Calculated properties

crystal  space group  functional  C46 [GPa]
monoclinic NbTa₃Ti  C2/m, #12  r2SCAN  2.1